crystal	symmetry	system	theory	remark	result	measured
HgZn$_3$STe$_3$	#156	neutral Zn on the Te site (Zn$_{Te}$) (next to 4 Zn), pure-element reservoirs, 32-atom supercell	HSE06 hybrid DFT	doubtful: it includes the strain energy of another functional's geometry	defect formation enthalpy ΔH$_f$ 3.80 eV	-
UAs	#225	neutral native U interstitial (U$_{i}$), supercell size: 32 atoms	DFT (PBEsol)	-	DOS within ~0.4 eV of E$_F$ 2.712 states/eV per atom; electron spin polarization in an energy window around E$_F$ 57.50 %; net spin magnetisation per cell 28.84 μB; maximum site-projected spin moment 1.866 μB	-
Cd$_2$Hg$_2$Se$_3$Te	#156	neutral H at an interstitial site (H$_{i}$), pure-element reservoirs, 32-atom supercell	DFT (PBEsol)	doubtful: the cell, or its vacuum, may be too small for this result	defect formation enthalpy ΔH$_f$ 0.92 eV	-
FrAuI$_2$Cl	#139	(100) facet, 16.2 Å slab	r2SCAN meta-GGA	-	EA 4.97 eV	-
TlSe-type InGaTe$_2$	-	Mn incorporated on the In sublattice (Mn$_{In}$), site fraction 1/8	r2SCAN meta-GGA	doubtful: the cell's symmetry or starting geometry may have kept it from a lower structure	mean distance between the dopant and its 10 nearest neighbours 3.472 Å	-
GeSi$_7$	#166	B incorporated on the Si sublattice (B$_{Si}$) (next to 6 Si), site fraction 1/28	DFT-LDA	-	DOS within ~0.4 eV of E$_F$ 0.471 states/eV per atom	-
Ti$_2$As	#62	(001) facet, 12.2 Å slab	r²SCAN+SOC	doubtful: it includes the strain energy of another functional's geometry	surface energy γ 1.85 J m-2	-
TiV$_2$Ru	#216	neutral Ti vacancy defect (Va$_{Ti}$), pure-element reservoirs, 32-atom supercell	DFT (PBEsol)	-	defect formation enthalpy ΔH$_f$ 3.32 eV	-
α-TiCl$_3$	-	-	r²SCAN+D3(BJ)	-	magnetization M 0.25 μB per atom	-
Mn$_2$Ge	#189	(10-10) facet, 22.3 Å slab	DFT (PBEsol)	-	DOS within ~0.2 eV of E$_F$ 0.690 states/eV per atom; electron spin polarization in an energy window around E$_F$ -6.46 %; maximum site-projected spin moment 3.223 μB	-
BaLaAgS$_3$	#63	Sb incorporated on the S sublattice (Sb$_{S}$) (5-fold site), site fraction 1/18	r2SCAN meta-GGA	-	ΔE$_{sub}$ 3.15 eV	-
Ba$_2$Sr$_7$	#162	neutral Sr on the Ba site (Sr$_{Ba}$), supercell size: 27 atoms	HSE06 hybrid DFT	doubtful	calculated occupied-unoccupied gap 0.059 eV	-
NaLi$_2$TeF	#123	-	RPA@r²SCAN	doubtful: it includes the strain energy of another functional's geometry	mixing enthalpy with respect to Pm-3m Na$_3$TeF and Pm-3m Li$_3$TeF 50.02 meV per atom	-
Ba$_2$AgGa$_4$Ge$_3$	#115	neutral Ba vacancy defect (Vac$_{Ba}$), pure-element reservoirs, 30-atom supercell	HSE06 hybrid DFT	doubtful: it includes the strain energy of another functional's geometry	defect formation enthalpy ΔH$_f$ 2.79 eV	-
CdZn$_2$HgSe$_3$Te	#8	-	DFT (PBEsol)	-	crystal density 6.281 g/cm3; average nearest-neighbor distance 2.529 Å; length of lattice vector a 8.376 Å; lattice constant b 8.444 Å; cell length c 6.043 Å; lattice angle β of the conventional cell 90.00 °	-
La5Ti2O12	C2/m	neutral La vacancy (site 2 of 3), 38-atom cell	HISS	-	DOS within ~0.4 eV of E$_F$ 0.537 states/eV per atom	-
CsTlBr$_4$	#19	Se incorporated on the Br sublattice (Se$_{Br}$) (site 1 of 4), 6.25% Se doping	BEEF-vdW	doubtful	net spin magnetisation per cell 0.334 μB; maximum site-projected spin moment 0.149 μB	-
Cd$_3$SnS$_2$Te$_2$	#25	-	PET-OMat-S (machine-learned potential)	-	volume per atom 25.7 Å3/atom	-
hexagonal LaBr$_3$	#176	(0001) facet, 11.1 Å slab	DFT-LDA	doubtful: it includes the strain energy of another functional's geometry	surface energy γ 0.47 J m-2	-
Cu$_3$VS$_2$Se$_2$	#35	-	HSE06 hybrid DFT	-	calculated band gap E$_g$ 1.83 eV	-
Sr$_2$Ta$_2$O$_7$	#12	(110) facet, 5.6 Å slab	GW (G0W0 from r²SCAN)	-	calculated band gap E$_g$ 6.58 eV	bulk Sr2Ta2O7 (Cmcm): band gap = 4.55 eV (powder)
Mg$_2$Ag$_2$In	#127	-	BLYP	doubtful: it includes the strain energy of another functional's geometry	heat of formation -0.17 eV atom⁻¹	-
Ti$_3$CoPd$_2$	#123	neutral Co vacancy defect (Vac$_{Co}$), supercell size: 24 atoms	AM05	-	DOS within ~0.4 eV of E$_F$ 1.197 states/eV per atom; maximum site-projected spin moment 0.006 μB	-
SrCaIr$_4$In$_4$	#65	-	DFT (PBEsol)	-	average distance between Ca and its 16 nearest neighbours 3.442 Å	-